hexagonal SmAgPb (space group P6_3mc, hexagonal) | PBE (remark: 4f moments left out) | net magnetic moment μ: 0.00 μB per atom